With HSE06 hybrid DFT, we obtain for CdCrPuO6 (P-31c, No. 163) a theoretical direct gap Eg^dir of 1.63 eV.

Calculations on Mg6NiIn2 (P-62m, No. 189) with r2SCAN meta-GGA yield a real part of the dielectric function at 633 nm of -20 and an imaginary part of the dielectric function at 633 nm of 30.

With r2SCAN meta-GGA, we obtain for Ca2Ni3Si2 (C2/m, No. 12) an abs. cross section per particle volume (small sphere in water, 400–700 nm) of 22 μm²/μm³ and an abs. cross section per particle volume (small sphere in water, 700–1350 nm) of 6.7 μm²/μm³.

With r2SCAN+U+rVV10, we obtain for CuFeI2Br2 (P1, No. 1) a Fe-site μ_spin magnitude (incl. SOC) of 3.75 μB.

Calculations on K2YPuO6 (Fm-3m) with r2SCAN meta-GGA yield a magnetic moment per atom of 0.00 μB per atom.

With HSE06 hybrid DFT, we obtain for kurgantaite (SrCaB5O9Cl·H2O) a theoretical direct gap Eg^dir of 7.32 eV and a theoretical electronic band gap Eg with SOC included of 7.15 eV.

Calculations on Ca3In2Ga (P-3m1) with r2SCAN meta-GGA yield a product of resistivity and electron mean free path along the least favourable axis of 12.7 ×10⁻¹⁶ Ω m².

Calculations on Sr6FeN5 (P63/mcm, No. 193) with r2SCAN meta-GGA yield a splitting between the top valence band and the next same-spin band of 0.03 eV.

With r2SCAN shifted to the HSE06 gap, we obtain for Ba4LaRu3O12 (C2/m, No. 12) a zero-frequency electronic refractive index of 2.47, an ion-clamped dielectric constant of 6.10, a refractive index n (λ = 589 nm) of 2.78, a static electronic birefringence of 0.571, a birefringence at 589 nm of 1.120 and an optical absorption edge at 1 μm⁻¹ (direct transitions only) of 1.65 eV.

With r2SCAN meta-GGA, we obtain for K2Zn(SeO3)2 (R-3m, No. 166) an absolute value of eQV_zz/h at the oxygen nucleus of 8.30 MHz and a highest NQR transition frequency for O of 2.48 MHz.

Calculations on La2Rh2Ir5 (R-3m) with r2SCAN meta-GGA yield a real part of the dielectric function at 633 nm of -9.9 and an imaginary part of the dielectric function at 633 nm of 34.

With r2SCAN meta-GGA, we obtain for Pb2BiAlS5 (Cmc21) a first-neighbor distance r(Al–S) of 2.22 Å, a first-neighbor distance r(Bi–S) of 2.66 Å and a first-neighbor distance r(Pb–S) of 2.85 Å.

Calculations on Cu2MgRh4S8 (R-3m, No. 166) with r2SCAN meta-GGA yield a theoretical direct gap Eg^dir of 0.41 eV.

Calculations on Ca7Pd4Sn13 (P4/m, No. 83) with r2SCAN meta-GGA yield a first-neighbor distance r(Pd–Sn) of 2.64 Å, a smallest tin–tin separation d_min of 2.83 Å and a first-neighbor distance r(Ca–Sn) of 3.21 Å.

With r2SCAN meta-GGA, we obtain for YSc5Ir6 (Cmmm, No. 65) a theoretical electronic band gap Eg with SOC included of 0.00 eV.

With r2SCAN meta-GGA, we obtain for TbRh2B2C (I4/mmm, No. 139) a mean ε2 over 800–2500 nm (interband only, no Drude term) of 23.